a single Mo adatom on 1 ML pseudomorphic Ru/W(110) was studied in RPBE (remark: the same calculation in r2SCAN+rVV10 missed its lab check on metal adatoms; the clean slab's structure differs between functionals; the added element's arrangement is assumed), where its adatom adsorption energy, E_ads = E(slab+atom) − E(slab) − E(atom) equals -4.639 eV.

A nearest-neighbor Ge_Si–S_Si pair in diamond cubic silicon (Fd-3m) (charge +1, spin 1/2, about C3v symmetry, nucleus: Si with 4 Si at 2.35 to 2.36 Å, 7.97 Å from the atom with the most spin, mean of 3 alike) was studied in DD-PBE0 on HSE06 geometries (remark: the isotropic part lacks core polarization), where its ²⁹Si isotropic hf coupling (Axx + Ayy + Azz)/3 equals -11.4 MHz and its ²⁹Si anisotropic HFCC A_aniso (A∥ = A_iso + 2A_aniso) equals -0.51 MHz.

Within r2SCAN+rVV10, an M-phase (P21/c) ZrO2 (-111) film with 6 layers of metal ions and vacuum on both sides (bare, doped with 1 Ta for Zr and 1 N for O per 44 Å² cell, dopants in the outermost cation layer) (remark: not checked against measurements) is found to have a min. Ta–N dist. of 1.91 Å and a mean bond-vector change far from the dopant atoms of 0.01 Å.

Within r2SCAN+rVV10, (001)-oriented polar orthorhombic Hf0.5Zr0.5O2 (space group Pca2_1) between short-circuited oxygen-terminated RuO2(100) electrodes (8 cation planes thick, ordered alloy, rutile RuO2 strained to fit the film, abrupt single-domain model, polarization counted from cubic fluorite, with 1/2 H added for each outermost cation at its top interface, polarized away from the top interface) (remark: not checked against measurements; an energy is sensitive to spin; the reference film became distorted at an interface; includes any change in the interface's reconstruction) is found to have a ΔE relative to the stoichiometric interface, H2 reference at 0 K, uncorrected of -1.39 eV per H added.

Within r2SCAN, a nearest-neighbor P_Ge–Sb_Si pair in zinc-blende SiGe (F-43m) (an ordered alloy, charge 0, atom: Sb with 3 Ge at 2.61 to 2.62 Å and 1 P at 3.24 Å, part of the defect) is found to have a ground-state Bader charge of Sb of 0.04 e.

Within r2SCAN molecular dynamics, one impact of a neutral 5 eV O atom on pristine Cu(111) (incident along the normal, on a line that passes 0.71 Å from Cu at the top and 1.90 Å from Cu at the top, slab at 0 K, depths below the host's highest atom, negative above it) (remark: the total energy wasn't well conserved; one trajectory, not a mean) is found to have a slab kinetic energy at 40.4 fs of 2.32 eV, a slab kinetic energy at 47.9 fs of 1.64 eV, a slab kinetic energy at 89.8 fs of 1.16 eV, a slab kinetic energy at 133.6 fs of 1.71 eV, a slab kinetic energy at 184.5 fs of 2.23 eV and a slab kinetic energy at 271 fs of 2.47 eV.

one Ti atom on free-standing pristine monolayer 1H-WSe2, at 2% biaxial tension was studied in rev-vdW-DF2 on r2SCAN+rVV10 geometries (remark: not checked against measurements; a trap on the path costs more to leave; assumes that the spin changes freely), where its barrier to cross the sheet from its landing position equals 0.16 eV.

near-interfacial V_O defect containing 2 added H atoms, m-HfO2(001) on a-SiO2 (6.2 Å into the amorphous SiO2 from interface 1) was studied in HSE06 (remark: one site in one model; its depth differs with its charge), where its net spin magnetic moment in charge state +2 equals 0.00 μ_B.

A Cl atom (bonded to B) of intact adsorbed BCl3 on AlN(10-10) slab with each top Al terminated by a single NH2 and each top N by a single H (coverage 1.08 per nm²) was studied in PBEsol ΔSCF on r2SCAN+rVV10 geometries (remark: not checked against measurements), where its Cl 2p3/2 binding energy minus that of Cl bonded to B in gaseous BCl3 equals -3.62 eV.

Within r2SCAN+rVV10, a freestanding (100)-oriented film of GeO2 in the α-PbO2 structure (Pbcn, 6 cation layers thick) (indexed on a 4.3 × 5.3 × 4.8 Å cell, with 1 H2O taken up on each face per 25 Å² cell) (remark: not checked against measurements; sensitive to the arrangement of H; the k-mesh can miss a band edge) is found to have an electron affinity from the bulk CBM, averaged over both surfaces of 5.33 eV.

Within PBEsol on HSE06 geometries, a nearest-neighbor N_O–v_O pair in C-type yttrium oxide (charge 0, spin 1/2, about C1 symmetry, nucleus: Y with 5 O at 2.18 to 2.27 Å, 4.21 Å from the atom with the most spin) (remark: hardly checked against measurements for such a metal; the orbital term is left out, and may be large; the isotropic part lacks core polarization) is found to have an isotropic HFCC of ⁸⁹Y of -57.7 MHz and a ⁸⁹Y uniaxial hyperfine constant (A∥ − a_iso)/2 of -5.54 MHz.

Within CCSD(T)//PBE0-D3(BJ), the gas-phase reaction Zn(C2H5)2 → Zn(C2H5) + C2H5 (remark: not checked against measurements) is found to have an enthalpy of reaction at 298 K of 290.4 kJ/mol.

Pd on La's site in rhombohedral LaAlO3 (R-3c) was studied in r2SCAN, where its shortest Pd–O bond length, q = +1 equals 1.92 Å, its distance of the Pd atom from the lattice site, charge +1 equals 0.92 Å, its shortest Pd–O bond length, q = 0 equals 2.07 Å, its distance of the Pd atom from the lattice site, charge 0 equals 0.85 Å, its shortest Pd–O bond length, q = -1 equals 2.17 Å and its distance of the Pd atom from the lattice site, charge -1 equals 0.72 Å.

Within r2SCAN+rVV10, a shorted capacitor of polar (Pca21) ZrO2 (001) between Ti-ended TiN(111) electrodes (8 cation planes thick, rock-salt TiN strained to fit the film, abrupt single-domain model, polarization counted from cubic fluorite, with 1/2 O removed and 1/2 F added for each outermost cation at its top interface, polarized away from the top interface) (remark: not checked against measurements) is found to have a through-thickness strain in the middle of the film relative to bulk strained to the same in-plane lattice of 0.1 % and an average out-of-plane polar off-centering of cations relative to anions in the bulk of 0.29 Å.

The v_Te defect in zinc-blende ZnTe (net spin 0 μB at charge +2 and 1 μB at charge +1) was studied in DD-r2SCAN (remark: one charge is never the lowest (negative U); such values missed their lab check), where its Franck–Condon energy EFC in final charge state +2, from the ground-state geometry of initial charge state +1 equals 0.98 eV and its Franck–Condon energy EFC in final charge state +1, from the ground-state geometry of initial charge state +2 equals 0.61 eV.

The Si_Zr defect in m-zirconia (neutral, Si relaxed off the site, 1e20 defects/cm³) was studied in PBEsol (partly with r2SCAN force constants) + T-matrix and Boltzmann transport (remark: the same calculation in r2SCAN missed its lab check; the host's anharmonic force constants fit less well than usual), where its average phonon-defect relaxation rate 1/τ at 1.5 THz, mass mismatch only equals 0.23 ns⁻¹, its average phonon-defect relaxation rate 1/τ at 2 THz, mass mismatch only equals 0.70 ns⁻¹, its average phonon-defect relaxation rate 1/τ at 3 THz, mass mismatch only equals 4.0 ns⁻¹, its average phonon-defect relaxation rate 1/τ at 4 THz, mass mismatch only equals 11 ns⁻¹, its average phonon-defect relaxation rate 1/τ at 6 THz, mass mismatch only equals 49 ns⁻¹ and its average phonon-defect relaxation rate 1/τ at 8 THz, mass mismatch only equals 53 ns⁻¹.

the cleavage of adsorbed SiH2SiH2 into 2 surface-bound SiH2 fragments on the Si-terminated (210) facet of HfSi (unit cell with b < c < a) was studied in RPBE//rev-vdW-DF2 (remark: not checked against measurements), where its ΔE of reaction with adsorbates at infinite separation equals 0.25 eV.

Si-H bond cleavage in SiH(GeH3)(OH)-H (SiGe cluster model) by aqueous HF (3 further explicit waters, etchant at 1 mol/L, associative path) was studied in DLPNO-CCSD(T)/CBS//B3LYP-D4 plus ωB97M-V/SMD solvation (remark: this method missed its lab check), where its Gibbs energy change ΔG for forming the prereaction complex from the separated reactants at 25 °C equals 25.1 kJ/mol, its ΔG(INT) vs. separated reactants (adduct, 25 °C) equals 70.1 kJ/mol, its Gibbs free energy of TS2 (Si–H bond cleavage with H transfer) relative to the separated reactants at 25 °C equals 76.4 kJ/mol and its G(product complex) − G(separated reactants) at 25 °C equals -73.2 kJ/mol.

The C_Al defect in cubic InAl3As4 (P-43m) (an ordered alloy) was studied in HSE06, where its shortest C–As bond length, q = -2 equals 1.96 Å and its distance of the C atom from the lattice site, charge -2 equals 1.63 Å.

the product complex of the gas-phase protolysis Mo((CH3)3CN)2(N(CH3)2)2 + HCOOH → Mo((CH3)3CN)2(N(CH3)2)(HCOO) + HN(CH3)2 (singlet) was studied in PBE0-D3(BJ)//ωB97X-D3(BJ) (remark: not checked against measurements), where its ΔH_298 with respect to the isolated reactants equals -93.9 kJ/mol.

Within HISS, interstitial oxygen near the interface between amorphous HfO2 and monolayer WSe2 (6.8 Å into the amorphous HfO2 from interface 2, bonded to 2 Hf + 1 O at charge 0, bonded to 3 Hf at charge -2) (remark: one site in one model; one charge is only metastable; its depth differs with its charge; the same calculation in HSE06 missed its lab check) is found to have an ε(0/-2) − E_VBM (monolayer WSe2) of -0.23 eV.

Chlorine interstitial migration in theta-alumina (path: the lowest for long-range travel along one line, charge +1) was studied in r2SCAN (remark: a rival form or path lies close; not checked against measurements), where its Em(ΔV/V0 = -1.5%, hydrostatic strain) equals 0.226 eV, its Em(ΔV/V0 = +1.5%, hydrostatic strain) equals 0.263 eV, its activation energy for migration under -2% biaxial strain in the (001) plane equals 0.103 eV, its activation energy for migration under +2% biaxial strain in the (001) plane equals 0.241 eV, its migration energy at -1% strain under uniaxial stress along [100] equals 0.332 eV and its migration energy at +1% strain under uniaxial stress along [100] equals 0.152 eV.

An O atom (neighbours Ga at 1.82 Å (which has 4 O), In at 2.11 Å (5 O), In at 2.12 Å (6 O); 2.75 Å from the defect) at an O vacancy (charge +2; the missing O was bonded to 1 In and 2 Ga; nearest metals In at 2.2 Å, Ga at 2.4 Å, Ga at 3.2 Å, In at 3.7 Å and Ga at 3.8 Å) in a-InGaZnO (In:Ga:Zn = 3:2:1) was studied in r2SCAN with a full core hole (remark: such values missed their lab check; a learned potential made the glass), where its change in oxygen K-edge X-ray absorption onset energy from that of the same atom without the defect equals 0.22 eV and its O K-edge XAS centroid shift vs. the same atom in the defect-free structure equals -0.12 eV.

Within HSE06, a nearest-neighbor F_O–Sn_Hf pair in monoclinic hafnium oxide (charge 0, spin 1/2, on the O site with 3 Hf at a mean 2.08 Å, about C1 symmetry, nucleus: O with 3 Hf at 2.13 to 2.21 Å and 1 Sn at 2.21 Å, 2.21 Å from the atom with the most spin) (remark: this charge is never the stable one) is found to have an isotropic ¹⁷O hyperfine constant A_iso of -94.7 MHz, a ¹⁷O dipolar hyperfine coupling T (A∥ = a_iso + 2T) of -12.9 MHz, a nuclear quadrupole coupling constant of ¹⁷O of -1.23 MHz, an asymmetry of the EFG tensor of 0.33, a net unpaired spin inside the atomic Voronoi polyhedron of 0.092 electrons and a Ns↑ − Ns↓ in the atom's PAW sphere of 0.011 electrons.